First-principles data

Q: What does TASK give for an O vacancy with 2 N in place of 2 O beside it near the interface of amorphous Al2O3 on amorphous InGaZnO4 (0.6 Å into the amorphous Al2O3 from interface 1) (remark: one site in one model; one charge is only metastable; involves a charge at which two N have bonded as N2 or its anion; the defect moves or rebonds away from this site; includes a wider rearrangement of the stack; an unsure charge correction; the same calculation in HSE06 missed its lab check)?
A: The E_t − E_v (+6/+5), a-InGaZnO4 is 4.42 eV.